DFT results

bare Cu(111) surface versus a methylated amorphous SiO2 surface used to model SiOCH, with 2.8 Si-CH3 and 1.4 OH per nm², initial uptake of RuO4 after the inhibitor butylphosphonic acid (100 Pa; a layer with a one-molecule gap in each cell wherever it stays, which leaves SiOCH with none), precursor partial pressure 10 Pa / transition-state theory on rev-vdW-DF2//r2SCAN+rVV10 (no better than guessing on published processes) (remark: this method missed its lab check on sticking probabilities; first steps on ideal surfaces, not a film's selectivity; one patch of a glass that a learned potential made; the limits are for a further step that takes 1 s or no time; the slab may have a lower form; this approach missed its lab check on selectivity; uptake on Cu(111) is rough; uptake on SiOCH may be too low) / lower limit of log10 of the uptake-rate ratio Cu(111)/SiOCH at 350 °C: 2.1 / orders of magnitude by which uptake on Cu(111) is faster than on SiOCH at 350 °C, upper limit: 4.7